reaction Mo(CH2CHCH2)Cp(CO)2* → Mo(cyclo[CCHCHCHCH])(CH2CHCH2)(CO)2* + H* on Mo(111)
functional: RPBE//rev-vdW-DF2
remark: this method puts whole depositions too far uphill
energy change of the surface reaction, each species adsorbed on its own: -0.23 eV

hexagonal BN, defect pair of a substitutional carbon impurity at the boron site and a substitutional magnesium impurity at the boron site (C_{B}–Mg_{B}), at the measured lattice, charge -1, spin 1/2, about C1 symmetry, nucleus: B with 3 N at 1.44 to 1.46 Å, 2.48 Å from the atom with the most spin
functional: PBEsol on HSE06 geometries
remark: this charge is never the stable one
a_iso(¹¹B): 2.78 MHz
axial part b of the boron-11 hyperfine tensor (where A∥ = a + 2b): 2.99 MHz
¹¹B nuclear quadrupole coupling eQV_zz/h: 3.07 MHz
Voronoi spin population of the atom: 0.044 electrons

GaSb (space group F-43m) doped with Ge to 1.1×10²¹ cm⁻³ (6.25% substitution of Sb), regular array of uncharged dopant atoms, r2SCAN+rVV10-optimized cell of the undoped host, spin-orbit effects omitted
functional: TASK on r²SCAN geometries
remark: the same calculation in HSE06 missed its lab check
computed doping-induced band gap change between the host-like band edges: -0.058 eV

CoSi2 (space group Fm-3m), In migration by the vacancy mechanism, on Si's site, paired with a vacancy of Si, rich limits set by the pure elements or spontaneous vacancies, ignoring other compounds
functional: RPBE on r²SCAN geometries
remark: the same calculation in r2SCAN missed its lab check; may not be converged with the cell's size; diffusion in real samples may be far faster
Co-rich activation energy for diffusion via equilibrium vacancies: 2.35 eV
Si-rich activation energy for diffusion via equilibrium vacancies: 2.97 eV

O dangling bond with a single Si backbond near the SiO2/Si-strained Si0.75Ge0.25(110) interface, 5.7 Å into the amorphous SiO2 from interface 1, total charge 0, reaction: O-H + H′2 → O-H′ + HH′
functional: r²SCAN+rVV10
remark: one path at one site in one model; the same calculation in HSE06 missed its lab check
ΔE‡ (forward): 2.72 eV
Ea,rev: 2.72 eV
reaction energy: 0.00 eV

the reaction Rh(acac)(cod)* → Rh(cod)* + acac* on Rh(111) precovered with 15.9 Zn per nm², 1.57 nm² cell, acac: acetylacetonate, cod: 1,5-cyclooctadiene
functional: harmonic transition-state theory on rev-vdW-DF2
remark: this method missed its lab check on clean surfaces' barriers; may be too fast, as any rise to the separated fragments isn't counted
200 °C forward rate constant, log10(k/s⁻¹): 10.9
300 °C forward rate constant, log10(k/s⁻¹): 11.3
400 °C forward rate constant, log10(k/s⁻¹): 11.7
log10 γ at 300 °C, γ = reaction probability per gas-surface collision: -0.2

rutile TiO2 (space group P42/mnm), Mn on Ti's site, charge -2, spin 5/2, about D2h symmetry, nucleus: O with 2 Ti at 1.85 to 1.88 Å and 1 Mn at 2.11 Å, 2.11 Å from the atom with the most spin, mean of 4 alike
functional: r²SCAN on HSE06 geometries
remark: in a test radical the isotropic part was over 25% off the all-electron value
¹⁷O isotropic hyperfine coupling constant: -7.37 MHz
¹⁷O anisotropic HFCC A_aniso (A∥ = A_iso + 2A_aniso): -0.72 MHz

bare GaN(10-10) slab, etch step (*N)2(*NH)GaF → the surface without it + GaF(g) (GaF leaving; once the site has reacted with 1 HF), 0.99 nm² surface cell
functional: r²SCAN+rVV10
Δμ per cell along the outward normal (final minus initial surface, any gaseous product removed): 0.45 e Å

clean InAs(001) β2(2×4), neutral P atom on As's site, 2.96 nm² surface cell
functional: r²SCAN+rVV10
mean P–host bond length with P in the top atomic layer: 2.49 Å
mean length of the P atom's bonds to the host (in the third atomic layer (a fourfold site)): 2.55 Å
mean length of the P atom's bonds to the host (in the third atomic layer (a threefold site next to one anion)): 2.50 Å
average phosphorus–host bond distance in the fifth atomic layer: 2.55 Å
mean length of the P atom's bonds to the host (in the seventh atomic layer): 2.57 Å

the reaction Ni(CO)4* → Ni(CO)3* + CO* on Si-terminated NiSi2(111) precovered with 5.2 H per nm², 1.15 nm² cell
functional: r²SCAN+rVV10//rev-vdW-DF2
remark: the same calculation in rev-vdW-DF2 missed its lab check on clean surfaces' barriers; an adsorbed state may be short-lived
activation barrier relative to the adsorbed reactant: 0.24 eV

bare (-111) surface of monoclinic ZrO2, F atom (bonded to Zr of the surface) of reacted SF4 (split into F3S (on O and Zr) and F (on Zr)), areal coverage of 0.75 per square nanometer
functional: r²SCAN ΔSCF on r²SCAN+rVV10 geometries
remark: not checked against measurements; other products may be lower
EB(F 1s) minus mean EB of the 4 F bonded to S in gaseous SF4: -4.84 eV
F 1s CLS, initial-state component, relative to F bonded to S in SF4(g), 4-atom mean: -2.91 eV
final-state (screening) contribution to the F 1s binding-energy shift relative to F bonded to S in gaseous SF4, averaged over 4 such atoms: -1.93 eV

β-Si3N4 (0001) surface without adsorbates, C atom (bonded to 3 H and C; C-C 1.52 Å) of intact adsorbed Ru(EtCp)2, areal coverage of 0.67 per square nanometer
functional: r²SCAN ΔSCF on r²SCAN+rVV10 geometries
remark: its lab check passed, but had no case like this; the surface is metastable, as it has a lower form; partly dissociated, with a bond stretched by over 18%
C 1s binding energy (referenced to the vacuum level of the adsorbate-free surface, calibrated to one measured line): 291.51 eV

W (space group Pm-3n), vacancy-assisted potassium migration, replacing tungsten, with a tungsten-site vacancy as its partner
functional: PBEsol on r²SCAN geometries
remark: not checked against measurements
diffusion barrier along [010]: 4.71 eV
upper limit on the migration energy for diffusion in all three dimensions: 5.15 eV
E_saddle,max (solute hops) − E_min (solute–vacancy pair): 4.71 eV
Eb(solute–vacancy), with Eb > 0 for attraction: 3.08 eV

TiAlN2 (space group I41/amd), S trapped at a vacancy of N, S next to 3 Al and 3 Ti and 2 N, including the vacancy's formation, S taken from S2 gas, removed N referred to the pure element
functional: r²SCAN+rVV10 on rescaled r²SCAN geometries
remark: not checked against measurements
E_sol (no ZPE): 3.32 eV
ΔE_sol (with r2SCAN ZPE correction): 3.38 eV

Si–O scission in SiF3–OAl(OH)3⁻ by H3PO4 in aqueous solution (cluster model for Al-bearing silicate), 3 added explicit waters, c(etchant) = 1 mol/L, along the associative path
functional: ωB97M-V/C-PCM//B3LYP-D4
remark: this method missed its lab check; the change with temperature is unreliable; the metal has fewer neighbors than in many solids, so may react far more easily than its film; the metal may hold too few waters; forms with a further bridge, which can be much lower, were left out
log₁₀(k_TST/s⁻¹) per bond (80 °C, [etchant] = 1 M): 5.9
log₁₀(k_TST/s⁻¹) per bond (160 °C, [etchant] = 1 M): 5.8

reaction Hf(N(CH3)2)2Cp(NH)* → Hf(HN(CH3)2)(N(CH3)2)CpN* on Hf/N-terminated HfN(100)
functional: rev-vdW-DF2
remark: this method missed its lab check; the barrier may be far too high, as the path may not begin at the reactant's lowest pose; further bonds break past the saddle
activation barrier relative to the adsorbed reactant: 2.37 eV

Ru(0001) surface with a (2×2) overlayer of O in hcp hollows at 0.25 ML coverage, band of the symmetric Ru-O stretch of O bonded to three Ru (4 modes per cell), cell area 1.0 nm²
functional: DFT-PBEsol
bond length averaged over the stretching bonds: 1.995 Å

Ti-Al compound TiAl3 (space group I4/mmm), D0₂₂-type, tensile strain along [100] with all other stress components relaxed
functional: DFT-PBEsol
true stress at 13.1% elongation: 16.8 GPa
true stress at 13.8% elongation: 9.42 GPa
true stress at 15% elongation: 6.70 GPa

an O vacancy in amorphous In-Ta oxide (In:Ta = 5:1), mean over sites, Fermi level at the conduction band minimum, against ½O2
functional: HISS
remark: a learned potential made the glass; not checked against measurements; single trapped electrons weren't searched, and may be lower in hybrids; some of its traps are shallow in r2SCAN, and may ionise in a larger cell; at some sites another trap is over 1 eV lower
defect formation energy E^f[X^q] for q = 0: 3.83 eV

amorphous SiO2 surface with 4.1 OH groups per square nanometer, reaction O-H* + O-Sn(OMe)3* → (O)2Sn(OMe)2* + MeOH (later ligand exchange; following O-H* + Sn(OMe)4 → O-Sn(OMe)3* + MeOH; the grafted Sn is bonded to one O and one OH of the surface), 1.45 nm² supercell
functional: RPBE//r²SCAN+rVV10
remark: not checked against measurements; one patch of a glass that a learned potential made
ΔE_rxn (to separated products): 0.21 eV
E_rxn to the separated products, at the best site found: 0.23 eV
reaction energy excluding product desorption: 0.09 eV
energy required to desorb the gaseous product: 0.12 eV

gaseous SiF(OMe), name: fluoro(methoxo)silicon
functional: G0W0@ωB97X-D3(BJ)//ωB97X-D3(BJ)
electron binding energy of occupied level 1, numbered downward from the highest with degenerate levels taken together: 10.2 eV
electron binding energy of occupied level 2, numbered downward from the highest with degenerate levels taken together: 12.0 eV
electron binding energy of occupied level 3, numbered downward from the highest with degenerate levels taken together: 12.4 eV
electron binding energy of occupied level 4, numbered downward from the highest with degenerate levels taken together: 15.2 eV
electron binding energy of occupied level 5, numbered downward from the highest with degenerate levels taken together: 15.6 eV
electron binding energy of occupied level 6, numbered downward from the highest with degenerate levels taken together: 16.3 eV

SnS2/CuBiP2S6 heterostructure (monolayer on polar monolayer), √3×√3/1×1 supercell, twist angle 30°, polar layer strained to match, its polarization pointing toward SnS2, which is on its Cu side
functional: rev-vdW-DF2
remark: not checked against measurements
vacuum-aligned VBM (upper-side vacuum): -6.187 eV
conduction band minimum relative to the top vacuum level: -5.435 eV

clean (100) surface of TiN, F atom (in F5W; bonded to W) of the adsorbed product of the step WF6 → WF5* + F*, areal coverage of 0.86 per square nanometer
functional: RPBE ΔSCF on r²SCAN+rVV10 geometries
remark: its lab check passed, but had no case like this; the program warned about the relaxation's electronic state; the product may have lower forms
F 1s BE (vs. EF, one-point calibration to experiment): 684.16 eV

Pca2₁ ZrO2 with 12.5% Y on cation sites, compensated by vacancies on 3.12% of O sites, film orientation (001), biaxial strain 0%, alloy model: one Zr28Y4O62 SQS, domain state: single, tensor axes: 1 = long axis, 3 = P direction from the fluorite reference
functional: r²SCAN+rVV10
remark: not checked against measurements; a more distorted form of the stress-free polar phase is lower
elastic constant C11: 340 GPa
elastic constant C22: 364 GPa
elastic constant C33: 376 GPa
elastic constant C23: 132 GPa
elastic constant C13: 118 GPa
elastic constant C12: 144 GPa

RuAl(110)/Pca2_1-Hf0.5Zr0.5O2(001)/RuAl(110) heterostructure under short-circuit boundary conditions, 8 cation planes thick, ordered alloy, CsCl-type RuAl strained to fit the film, abrupt single-domain model, polarization counted from cubic fluorite, with 1/2 O added and 1/2 H added for each outermost cation at its top interface, polarized away from the top interface, at the interface that the polarization points away from
functional: r²SCAN+rVV10
remark: not checked against measurements
number of contacts from film Zr to electrode Al, normalized by interface area: 5.0 per nm²
shortest Zr(film)–Al(electrode) distance: 3.09 Å
average Zr(film)–Al(electrode) contact distance: 3.25 Å

interstitial H in amorphous In-Sn-Zn oxide (In:Sn:Zn = 4:1:1)
functional: hybrid DFT (HSE06)
remark: a learned potential made the glass; not checked against measurements; the RPA puts such levels lower in energy
site-to-site standard deviation of the charge transition level ε(+1/-1) with the -1 state restricted to the hydride: 0.20 eV

the sublimation HgI2(s) → HgI2(g), layered structure, space group I41/amd, 8 formula units per primitive cell
functional: PBE0-D4//rev-vdW-DF2
remark: the same calculation in rev-vdW-DF2 missed its lab check on differences between like compounds
vibrationless sublimation energy Δ_subE at 0 K: 98.2 kJ/mol
enthalpy of sublimation at 298 K: 94.5 kJ/mol
D4 dispersion contribution to the static sublimation energy: 78.4 kJ/mol

magnesium zinc oxide MgZnO2 (space group Pmc2_1), substitutional bismuth impurity at the zinc site (Bi_{Zn}), ordered alloy, elemental reference states for all atomic chemical potentials
functional: rev-vdW-DF2 with HSE06 band edges
remark: not checked against measurements
defect formation enthalpy with the Fermi energy at midgap: 1.60 eV
preferred defect charge q with the electron chemical potential at mid-gap: 1 e

hafnium zirconium oxide HfZrO4 (space group Pc), defect pair of a substitutional aluminum impurity at the zirconium site and a substitutional fluorine impurity at the oxygen site (Al_{Zr}–F_{O}), polar orthorhombic phase, Hf and Zr in alternate (001) planes, charge -1, spin 1/2, on the O site with 1 Hf and 2 Zr at a mean 2.11 Å, about C1 symmetry, nucleus: Zr with 7 O at 2.06 to 2.29 Å, 3.49 Å from the atom with the most spin
functional: r²SCAN on HSE06 geometries
remark: hardly checked against measurements for such a metal; much of the isotropic part may be the PAW potential's error; the isotropic part is numerically unsure by about 3 MHz; the orbital term is left out, and may be large; the isotropic part lacks core polarization; in a test radical the isotropic part was over 25% off the all-electron value
⁹¹Zr isotropic hyperfine coupling constant: 12.9 MHz

wurtzite ZnO, substitutional rhenium impurity at the zinc site (Re_{Zn}), N↑ − N↓ equivalent to 2 μB at q = +3 and 3 μB at q = +2
functional: HISS
remark: this method missed its lab check
transition level ε(3+/2+) measured from the VBM: 2.41 eV
transition level ε(3+/2+) measured down from the CBM: 1.05 eV

gaseous Co(OH)(CO)2
functional: ωB97M-V//ωB97X-D3(BJ)
remark: the singlet is spin-contaminated, so the true gap may be twice this
ES − ET: 40.5 kJ/mol

lateral Pt transport along the coincidence interface of the (111) face of Cu with the Si-terminated (111) face of 3C-SiC, 13:9 surface unit cells, twist angle 13.9°, in-plane strain in SiC of -1.4% and -1.4%
functional: RPBE
remark: the same calculation in r2SCAN missed its lab check; an idealized interface
segregation energy relative to the most stable site in bulk Cu (negative = favourable): -0.49 eV